Calculated properties

crystal  space group  case  method  result
monoclinic TiZrSr2O6  Pm  -  PBEsol  lowest optical phonon at the zone centre (negative if imaginary) 53.80 cm⁻¹
tetragonal Ti2CuAs3  P-4m2  with the lattice vectors of CuHf2As3  PBEsol  lowest optical phonon at the zone centre (negative if imaginary) 66.35 cm⁻¹
wurtzite zinc oxide  -  ε_[1-100] = +1%, uniaxial  HISS  lowest optical phonon at the zone centre (negative if imaginary) 103.6 cm⁻¹
Fe4Al3Si  P4/mmm  -  HISS  lowest optical phonon at the zone centre (negative if imaginary) 133.0 cm⁻¹
trigonal GeAs4STe6  P-3m1  -  r²SCAN+rVV10  lowest optical phonon at the zone centre (negative if imaginary) -47.03 cm⁻¹
tetragonal Al2AgLiTe4  I-4  -  HSEsol  lowest optical phonon at the zone centre (negative if imaginary) 41.49 cm⁻¹
CaClI  C2/m  +3% uniaxial strain along [001], other dimensions held  SevenNet-l3i5+D3(BJ) (machine-learned potential)  lowest optical phonon at the zone centre (negative if imaginary) 37.62 cm⁻¹
tetragonal AlGaSrS4  P4/nbm  with the lattice vectors of SrGaAlSe4  r2SCAN  lowest optical phonon at the zone centre (negative if imaginary) 43.14 cm⁻¹; mean electronic relative permittivity 4.203; long-wavelength refractive index (mean over directions) 2.050; birefringence (extraordinary less ordinary index) 0.198
orthorhombic TaSc2Mg  Cmmm  -  PBEsol  lowest optical phonon at the zone centre (negative if imaginary) 94.92 cm⁻¹; electron-phonon coupling constant λ 0.738; electrons' mean free path at 300 K 2.817 nm
Sn6STe5  P-3m1  -1.5% biaxial strain in the (10-10) plane  PET-OMat-S (machine-learned potential)  lowest optical phonon at the zone centre (negative if imaginary) -48.36 cm⁻¹
orthorhombic Cd3HgO4  Pmmm  ε_[010] = -1.5%, uniaxial  r2SCAN  lowest optical phonon at the zone centre (negative if imaginary) 72.03 cm⁻¹
ZrTiVS6  P3m1  -  rVV10  lowest optical phonon at the zone centre (negative if imaginary) -141.3 cm⁻¹
monoclinic Ag4SiGeSe6  Cm  with the lattice vectors of Ag4SiGeS6  r2SCAN  lowest optical phonon at the zone centre (negative if imaginary) -28.50 cm⁻¹
trigonal Sn2Zn2CaBa  P-3m1  -  r2SCAN  lowest optical phonon at the zone centre (negative if imaginary) 42.62 cm⁻¹
Be2SnSiP4  I-4  +1% biaxial strain in the (001) plane  r2SCAN  lowest optical phonon at the zone centre (negative if imaginary) 140.5 cm⁻¹; mean electronic relative permittivity 9.320; long-wavelength refractive index (mean over directions) 3.053
hexagonal LuFrS2  P6_3/mmc  with the lattice vectors of FrLuSe2  PBEsol  lowest optical phonon at the zone centre (negative if imaginary) 26.28 cm⁻¹; mean electronic relative permittivity 5.307; long-wavelength refractive index (mean over directions) 2.304; birefringence (extraordinary less ordinary index) -0.083
Ti4LiCu  Cmmm  -  HSE06  lowest optical phonon at the zone centre (negative if imaginary) 130.9 cm⁻¹
ferroelectric lithium tantalate  -  +4.5% (0001) biaxial strain  PBEsol  lowest optical phonon at the zone centre (negative if imaginary) 115.7 cm⁻¹
In2SnS  I-42d  +0.75% uniaxial strain along [110]  PBEsol  lowest optical phonon at the zone centre (negative if imaginary) 37.03 cm⁻¹
TlGeI3  R-3  on the lattice of TlSnI3  HSE06  lowest optical phonon at the zone centre (negative if imaginary) 14.17 cm⁻¹
cubic Li4Cl3Br  Pm-3m  +1.2% (001) biaxial strain  PBEsol  lowest optical phonon at the zone centre (negative if imaginary) 90.07 cm⁻¹
trigonal MoCrSi4C6  P3m1  -  r2SCAN  lowest optical phonon at the zone centre (negative if imaginary) 86.18 cm⁻¹
Hf2V2CN3  Cmmm  -  PET-OMat-S (machine-learned potential)  lowest optical phonon at the zone centre (negative if imaginary) 126.7 cm⁻¹
orthorhombic WV2Si6  C222  -  HSE06  lowest optical phonon at the zone centre (negative if imaginary) 170.6 cm⁻¹